Hf(NH3)CpCl adsorbed on Hf/N-terminated HfN(100) / r²SCAN+rVV10//rev-vdW-DF2 (remark: the same calculation in rev-vdW-DF2 missed its lab check; the program warned about an electronic state) / formation energy w.r.t. Hf(s) + CH4(g) + HCl(g) + NH3(g) + H2(g) 1.72 eV